Task: estimate the GGA-PBEsol result for Cs2 K1 La3 Se6 in #12.
Answer: E_f -1.78 eV per atom

Q: What does SOGGA give for Mn1 Ni2 Pt1 in #123?
A: The E_f is -0.20 eV per atom.

Q: What does r²SCAN give for Mn1 O6 Pd2 Pt1 in #65?
A: The E_f is -0.89 eV per atom.

Q: What does RPA@r2SCAN give for Pd3 Pt1 in #139?
A: The E_f is -0.03 eV per atom.

Q: What does r2SCAN-L give for Ti2AlN in P63/mmc?
A: The E_f is -1.25 eV per atom.

Task: estimate the GGA-PBEsol result for Al1 Bi1 Ga1 Sb1 in #24.
Answer: E_f -0.01 eV per atom

Task: estimate the GGA-PBEsol result for H4 La1 Lu1 in #129 (2/2 SL).
Answer: E_f -0.69 eV per atom

Q: What does r2SCAN+SOC give for In1 La1 Sc1 in #129?
A: The E_f is -0.46 eV per atom.

Task: estimate the PET-OMat-S+D3(BJ) (machine-learned potential) result for CdSiS3 in R-3.
Answer: E_f -0.61 eV per atom

Task: estimate the HSE result for Al2 Rh1 Ti1 in #123 (remark: doubtful: it includes the strain energy of another functional's geometry).
Answer: E_f -0.87 eV per atom

Task: estimate the PET-OMAD-S (machine-learned potential) result for ordered Zr₀.₂₅Ti₀.₇₅S₂ in #166.
Answer: E_f -1.40 eV per atom

Task: estimate the r²SCAN result for Cs2 Ge1 H6 Si1 in #6.
Answer: E_f -0.21 eV per atom

Q: What does r²SCAN give for Cd1 Mg3 Pd6 Si2 in #160?
A: The E_f is -0.64 eV per atom.

Q: What does optB88-vdW give for As3 Ga1 In3 P1 in #156?
A: The E_f is -0.23 eV per atom.

Task: estimate the GGA-PBEsol result for Zr₂AlC MAX phase.
Answer: E_f -0.72 eV per atom

Task: estimate the PET-OMAD-S (machine-learned potential) result for B5 In1 Sb6 in #156.
Answer: E_f 0.38 eV per atom

Task: estimate the r2SCAN+SOC result for Cu3 Mg3 S4 Te2 in #156.
Answer: E_f -0.64 eV per atom

Task: estimate the DFT-LDA result for Ba1 Cu2 in #191.
Answer: E_f 0.10 eV per atom

Q: What does r²SCAN give for Ru1 Si1 Ta1 in #63?
A: The E_f is -0.57 eV per atom.

Task: estimate the r²SCAN result for Ag2 Au4 La5 Y1 in #107.
Answer: E_f -0.66 eV per atom

Q: What does DFT-LDA give for Ge1 Hf2 Si2 V1 in #65 (remark: doubtful: it includes the strain energy of another functional's geometry)?
A: The E_f is -0.40 eV per atom.

Q: What does HSE give for Ag1 Cl5 Na4 in #166?
A: The E_f is -1.67 eV per atom.

Q: What does PET-OMat-S+D3(BJ) (machine-learned potential) give for Ac1 H6 Rh1 in #166?
A: The E_f is -0.52 eV per atom.

Task: estimate the SevenNet-0 (machine-learned potential) result for As4 Bi1 O16 Sc3 in #3.
Answer: E_f -1.96 eV per atom